Computed values

compound, symmetry, system, functional, remark, result
BaY2Si2O7F2, P-1, "yttrium-site vanadium, Wyckoff 2i, at 0.17 0.2 0.62 in direct coordinates", r2SCAN with HSE06 band edges, -, ZPL energy for hole capture by the -1 charge state 4.12 eV; Franck-Condon shift d_FC for capture of a hole by a center of charge -1 1.22 eV; average phonon energy for hole capture in charge state -1 69 meV; lower-bound Huang-Rhys factor for capture of a hole by the defect with charge -1 17.6; classical barrier ΔE_b for non-radiative hole capture in the -1 charge state 1.72 eV; vertical emission energy for radiative hole capture by the -1 state 2.90 eV
Ba2HfSe4, I4/mmm, holes, r2SCAN with spin–orbit coupling, "The undoped crystal's own electrons and holes change the coefficient by 10 μV/K or more up to 10¹⁸ per cm³ at 600 K and up to 10¹⁹ at 900 K, and the second set's often at heavier doping and lower temperature too. Those values, of which some even have their sign reversed, hang on the gap, and on giving electrons and holes the same relaxation time. r2SCAN usually makes a gap too narrow. HSE06 gives these bands a gap of 1.12 eV", peak thermoelectric power factor per relaxation time at 300 K for a thermopower magnitude of 100 μV/K or more 17 ×10¹⁰ W/(m K² s)
Ca2GeO4, Pnma, "oxygen-site nitrogen, 4c site (0.41, 0.25, 0.26)", r2SCAN with HSE06 band edges, -, (3+/2+) CTL above the VBM 0.84 eV
PdSe2O5, C2/c, "palladium-site manganese, chemical potentials set by the host's decomposition products", r2SCAN+rVV10 with HSE06 band edges, -, defect formation energy E^f for a mid-gap Fermi level 1.42 eV
Hf2CrZn, P4/mmm, -, r2SCAN meta-GGA, -, Curie temperature T_C 486 K; T_ord (mean field) 716 K; Curie–Weiss θ 716 K; energy span of the magnon dispersion 473 meV
Ca5TaN4F2, Amm2, -, HSE06 hybrid DFT, -, calculated E_g 1.04 eV
Y3GaN, Cmcm, -, r2SCAN meta-GGA, -, intraband plasma frequency 2.21 eV; Fermi-surface rms average of v_F 3.31 ×10⁵ m/s; product of electrical resistivity ρ and carrier mean free path λ 41.9 ×10⁻¹⁶ Ω m²; lowest plasma frequency ω_p 0.77 eV; ħω_p (max) 3.62 eV; ρλ along the most favorable axis 17.9 ×10⁻¹⁶ Ω m²
Ca4Al6O12(SO4), I-4, -, r2SCAN meta-GGA, -, powder SHG coefficient 0.24 pm/V; maximum SHG coefficient d for parallel pump and harmonic polarizations 0.33 pm/V; Miller δ 0.074 pm/V
Sc2Ti3Zn2, R3m, -, r2SCAN meta-GGA, -, Curie–Weiss θ 24 K
Sr4Ir2Ga3, C2/m, -, r2SCAN meta-GGA, -, iridium electric field gradient (V_zz) -17.6 ×10²¹ V/m²; η_Q(Ir) 0.98; unsigned quadrupole coupling constant (QCC) of Ir 347 MHz; maximum iridium nuclear quadrupole resonance (NQR) frequency 200 MHz
NaMgIrH6, P-43m, 193Ir Mössbauer spectrum, r2SCAN meta-GGA, -, Mössbauer quadrupole splitting of iridium -0.43 mm/s; iridium electric field gradient (V_zz) -2.80 ×10²¹ V/m²; η_Q(Ir) 0.00
VCoNi2, P4/mmm, -, r2SCAN meta-GGA, -, spin-wave stiffness constant D 6850 meV Å²; micromagnetic exchange stiffness 7.0 pJ/m
SrYNi2P2, P-3m1, -, r2SCAN meta-GGA, -, first (lowest) plasmon energy 14.94 eV; width of the hyperbolic frequency range 0.15 eV
Hf2AuAl3, R-3m, -, r2SCAN meta-GGA, -, unsigned quadrupole coupling constant (QCC) of Au 147 MHz; maximum gold nuclear quadrupole resonance (NQR) frequency 73.6 MHz
VOBr, Pmmn, -, r2SCAN with spin–orbit coupling, -, m_L(V) with the spin axis along [1 0.95 0] -0.026 μ_B; m_L(V) with the spin axis along [1 −0.87 0] -0.026 μ_B
KAuF6, R-3m, 197Au Mössbauer spectrum, r2SCAN meta-GGA, -, Mössbauer quadrupole splitting of gold 0.06 mm/s; gold electric field gradient (V_zz) 0.59 ×10²¹ V/m²; η_Q(Au) 0.00
I-43d Sc4C3(100) on I23 Bi12GeO20(100), -, -, r2SCAN+rVV10 with HSE06 band edges, this method missed its lab check, conduction band lineup (Sc4C3 measured from Bi12GeO20) 0.56 eV
LaPd2Au2Zn, Cmmm, 197Au Mössbauer spectrum, r2SCAN meta-GGA, -, Mössbauer quadrupole splitting of gold -2.65 mm/s; gold electric field gradient (V_zz) -24.9 ×10²¹ V/m²; η_Q(Au) 0.11
TbIrSi, Pnma, 193Ir Mössbauer spectrum, r2SCAN meta-GGA, -, Mössbauer quadrupole splitting of iridium -2.43 mm/s; iridium electric field gradient (V_zz) -13.8 ×10²¹ V/m²; η_Q(Ir) 0.97
Li2NiAlO4, P2/m, -, HSE06 hybrid DFT, -, largest unsigned sphere-projected magnetic moment among nickel sites 1.68 μ_B
Mn2Fe, Cmcm, -, r2SCAN meta-GGA, -, Curie–Weiss θ -385 K
La3CuO, Cmcm, -, r2SCAN meta-GGA, -, N(E_F) 0.64 per eV per atom; unenhanced Sommerfeld coefficient γ 7.50 mJ/(mol K²)
hexagonal antiperovskite Ba3SbN, P6_3/mmc, barium-site lanthanum, r2SCAN+rVV10 with HSE06 band edges, further charges may be stable, (+/0) CTL above the VBM 1.43 eV
double perovskite La2ZnTiO6, -, "zinc-site vanadium, at the allowed chemical potentials that minimize its formation energy", r2SCAN with HSE06 band edges, further charges may be stable, defect formation energy E^f for a mid-gap Fermi level -1.04 eV